Calculated properties

Formula & Space group & Case & Functional & Remark & Formation energy [eV] \\
\hline
zinc-blende BP & F-43m & neutral P-on-B antisite, 54-atom cell, P-rich & DFT (PBE) & doubtful & 2.65 \\
NbW$_2$ & I4/mmm & neutral hydrogen at an interstitial site, in-plane strain: -1.6% biaxial, plane: (001), cell size: 27 atoms, μ_Nb at the Nb-rich limit & PET-OMAD-S (machine-learned potential) & - & 0.11 \\
B1 ZrN & - & neutral nitrogen self-interstitial, supercell size: 32 atoms, chemical potential limit: Zr-rich & DFT (PBEsol) & - & 6.95 \\
ordered In$_{0.5}$Ga$_{0.5}$AlO$_3$ & R3 & neutral oxygen self-interstitial, 40-site supercell, all Δμ = 0 relative to the elemental phases & DFT (PBE) & doubtful: it includes the strain energy of another functional's geometry & 2.96 \\
double perovskite Ba$_2$CaOsO$_6$ & - & neutral vacancy on the barium sublattice, 30-site supercell, all Δμ = 0 relative to the elemental phases & DFT-LDA & doubtful & 6.25 \\
K2PdC2 & P-3m1 & neutral Pd vacancy, 30-atom cell, from the pure elements & DFT (PBEsol) & - & 1.62 \\
Al$_2$S$_3$ & R$\bar{3}$c & neutral sulfur self-interstitial, supercell size: 30 atoms, chemical potential limit: S-rich & DFT-LDA & doubtful: it includes the strain energy of another functional's geometry & 2.35 \\
beta′-MoO3 & P21/c & neutral O vacancy (site 2 of 6), 32-atom cell, Mo-rich & r2SCAN meta-GGA & doubtful: it includes the strain energy of another functional's geometry & 1.10 \\